SrLaIr2P2 (P-3m1) was studied in HSE06, where its density of electronic states g(E) within roughly 0.2 eV on either side of the Fermi level equals 0.651 states/eV per atom, its G_H equals 40.98 GPa, its Hill-averaged Young's modulus equals 109.9 GPa, its elastic stiffness constant C11 equals 215.2 GPa, its elastic stiffness constant C12 equals 138.6 GPa and its elastic stiffness constant C13 equals 63.56 GPa.
Within PBEsol, Ta2NbVN4 (P4mm) (remark: not the ground state; doubtful) is found to have a density of electronic states g(E) within roughly 0.2 eV on either side of the Fermi level of 0.567 states/eV per atom, a G_H of 128.7 GPa, a Hill-averaged Young's modulus of 342.4 GPa, an elastic stiffness constant C11 of 562.1 GPa, an elastic stiffness constant C12 of 307.1 GPa and an elastic stiffness constant C13 of 184.8 GPa.
Within PBEsol, AgO2Sr (P4/mmm) (+1.6% strain along [001], no Poisson relaxation) is found to have a density of electronic states g(E) within roughly 0.2 eV on either side of the Fermi level of 0.155 states/eV per atom, a mean Fermi velocity ⟨v_F⟩ of 8.251 10⁵ m/s, a strain-induced change in total energy of 1.559 meV/atom and a uniaxial tensile stress (negative in compression) of 2.120 GPa.
SrRhFeB2 (I-4m2) was studied in PBEsol, where its density of electronic states g(E) within roughly 0.2 eV on either side of the Fermi level equals 0.683 states/eV per atom, its G_H equals 53.41 GPa, its Hill-averaged Young's modulus equals 133.8 GPa, its elastic stiffness constant C11 equals 194.7 GPa, its elastic stiffness constant C12 equals 51.32 GPa and its elastic stiffness constant C13 equals 49.19 GPa.
Within LDA, Al2RuTi (Fm-3m) (cell parameters taken from TiAgAl2) is found to have a density of electronic states g(E) within roughly 0.2 eV on either side of the Fermi level of 1.389 states/eV per atom, a mean Fermi velocity ⟨v_F⟩ of 2.066 10⁵ m/s and a largest on-site spin moment of 0.002 μ_B.
Within r2SCAN, Cu2NiO2 (R-3m) is found to have a density of electronic states g(E) within roughly 0.2 eV on either side of the Fermi level of 0.391 states/eV per atom, a spin polarization near E_F of 64.38 % and a largest on-site spin moment of 1.494 μ_B.
NiV (Pm-3m) (cell parameters taken from MoV) was studied in HSE06, where its density of electronic states g(E) within roughly 0.2 eV on either side of the Fermi level equals 0.428 states/eV per atom, its spin polarization near E_F equals 99.28 % and its largest on-site spin moment equals 1.875 μ_B.
Within LDA (VWN), RhAl5 (P-62m) is found to have a density of electronic states g(E) within roughly 0.2 eV on either side of the Fermi level of 0.549 states/eV per atom.
Pd4Si3SnY2 (Amm2) was studied in PBEsol, where its density of electronic states g(E) within roughly 0.2 eV on either side of the Fermi level equals 0.451 states/eV per atom, its G_H equals 40.78 GPa, its Hill-averaged Young's modulus equals 110.8 GPa, its Poisson's ratio (Voigt–Reuss–Hill average) equals 0.359, its longitudinal sound velocity v_l (polycrystalline) equals 4.964 km s⁻¹ and its polycrystalline transverse sound velocity equals 2.330 km s⁻¹.
Within HSE06, Al5HfTaTi (P4/mmm) is found to have a density of electronic states g(E) within roughly 0.2 eV on either side of the Fermi level of 0.338 states/eV per atom, a G_H of 87.37 GPa, a Hill-averaged Young's modulus of 212.1 GPa, an elastic stiffness constant C11 of 205.5 GPa, an elastic stiffness constant C12 of 113.8 GPa and an elastic stiffness constant C13 of 59.98 GPa.
NbMoS4 (Amm2) was studied in GFN1-xTB (tight binding) (remark: doubtful: it relaxed to a cell whose proportions differ from the given one's by over 8%), where its density of electronic states g(E) within roughly 0.2 eV on either side of the Fermi level equals 0.798 states/eV per atom.
CoCN2 (cobalt cyanamide) (P63/mmc) (under biaxial strain of -2% in the (0001) plane) was studied in HSE06, where its density of electronic states g(E) within roughly 0.2 eV on either side of the Fermi level equals 0.253 states/eV per atom, its strain-induced change in total energy equals 6.030 meV/atom and its mean in-plane normal stress in the tension-positive convention equals -5.737 GPa.
Within PBEsol, NTa2Ti (P4/nmm) (cell parameters taken from TiV2N) is found to have a density of electronic states g(E) within roughly 0.2 eV on either side of the Fermi level of 0.508 states/eV per atom.
SSeTe2Zr2 (P3m1) (cell parameters taken from Mo2SSeTe2) was studied in mTASK, where its density of electronic states g(E) within roughly 0.2 eV on either side of the Fermi level equals 0.739 states/eV per atom.
MoC (Cmcm) (at 12 GPa) was studied in r2SCAN+SOC, where its density of electronic states g(E) within roughly 0.2 eV on either side of the Fermi level equals 0.449 states/eV per atom and its mean Fermi velocity ⟨v_F⟩ equals 6.273 10⁵ m/s.
Within r2SCAN, In3PTe2 (I4/mmm) (remark: doubtful: it relaxed to a cell whose proportions differ from the given one's by over 8%) is found to have a density of electronic states g(E) within roughly 0.2 eV on either side of the Fermi level of 0.249 states/eV per atom.
Within WC, Mo5Sc (Cmmm) is found to have a density of electronic states g(E) within roughly 0.2 eV on either side of the Fermi level of 0.586 states/eV per atom.
Within PBEsol, RbNiH (Cmcm) is found to have a density of electronic states g(E) within roughly 0.2 eV on either side of the Fermi level of 0.365 states/eV per atom, a spin polarization near E_F of -33.44 %, a G_H of 9.07 GPa, a Hill-averaged Young's modulus of 23.87 GPa, a largest on-site spin moment of 0.134 μ_B and a Poisson's ratio (Voigt–Reuss–Hill average) of 0.316.
AuNbRh (I4mm) was studied in revTPSS, where its density of electronic states g(E) within roughly 0.2 eV on either side of the Fermi level equals 0.657 states/eV per atom and its mean Fermi velocity ⟨v_F⟩ equals 3.360 10⁵ m/s.
Within HSE06, V3Zr (Fm-3m) is found to have a density of electronic states g(E) within roughly 0.2 eV on either side of the Fermi level of 1.077 states/eV per atom and a mean Fermi velocity ⟨v_F⟩ of 4.477 10⁵ m/s.
AuBi3In2 (Cm) was studied in MS1, where its density of electronic states g(E) within roughly 0.2 eV on either side of the Fermi level equals 0.470 states/eV per atom.
Ge2Pt2Rh (P-3m1) was studied in r2SCAN+SOC, where its density of electronic states g(E) within roughly 0.2 eV on either side of the Fermi level equals 0.525 states/eV per atom.
Within TPSS, D019 Ir3Mo is found to have a density of electronic states g(E) within roughly 0.2 eV on either side of the Fermi level of 0.599 states/eV per atom.
WSi2 (Fddd) was studied in r2SCAN, where its density of electronic states g(E) within roughly 0.2 eV on either side of the Fermi level equals 0.255 states/eV per atom.
Within rVV10, Hf6Se3Te (Amm2) is found to have a density of electronic states g(E) within roughly 0.2 eV on either side of the Fermi level of 0.384 states/eV per atom.
CaAg5 (P6/mmm) was studied in HSE06, where its density of electronic states g(E) within roughly 0.2 eV on either side of the Fermi level equals 0.304 states/eV per atom.
Within r2SCAN, Z-phase CrNNb (uniaxial [001] strain of +1%) is found to have a density of electronic states g(E) within roughly 0.2 eV on either side of the Fermi level of 0.360 states/eV per atom, a strain-induced change in total energy of 1.557 meV/atom and a uniaxial tensile stress (negative in compression) of 4.344 GPa.
Al2Co2NiPt (P4mm) was studied in HSEsol (remark: doubtful: the cell isn't fully relaxed), where its density of electronic states g(E) within roughly 0.2 eV on either side of the Fermi level equals 0.166 states/eV per atom, its spin polarization near E_F equals 0.05 % and its largest on-site spin moment equals 1.778 μ_B.
Within r2SCAN+rVV10, Ga2HfN2V3 (P3m1) is found to have a density of electronic states g(E) within roughly 0.2 eV on either side of the Fermi level of 0.671 states/eV per atom.
Within LDA, Na2Ga2S3Se (P3m1) (at 3 GPa) is found to have a density of electronic states g(E) within roughly 0.2 eV on either side of the Fermi level of 0.451 states/eV per atom.
Within r2SCAN, Ca2FeO2F2 (I4/mmm) is found to have a density of electronic states g(E) within roughly 0.2 eV on either side of the Fermi level of 0.156 states/eV per atom, a spin polarization near E_F of -64.84 % and a largest on-site spin moment of 3.203 μ_B.
Cu3Au-type InPt3 (uniaxial [001] strain of +1.2%) was studied in PBEsol, where its density of electronic states g(E) within roughly 0.2 eV on either side of the Fermi level equals 0.757 states/eV per atom, its mean Fermi velocity ⟨v_F⟩ equals 3.916 10⁵ m/s, its strain-induced change in total energy equals 1.270 meV/atom and its uniaxial tensile stress (negative in compression) equals 2.059 GPa.